Calculated properties

Compound & System & Method & Frozen-host frequency of the lowest-lying of the three vibrational modes of the carbon atom [cm^-1] & C vibrational frequency (second highest of three modes, frozen lattice) [cm^-1] & Highest of the three vibrational frequencies of C (host atoms fixed) [cm^-1] \\
\hline
atomic carbon incorporated interstitially just below the (100)-oriented Mo surface & C: 1.3 at./nm², strongest-binding site 2.15–4.3 Å deep & rev-vdW-DF2 & 518 & 518 & 884 \\